Simulation summary

With GGA-PBEsol, we obtain for B on Ge's site next to interstitial O in diamond-cubic Ge in Fd-3m (at the measured lattice, charge -1, C1 but nearly Cs symmetry) a bond length O-B (at the defect, 64-site cell, one k-point) of 1.373 Å.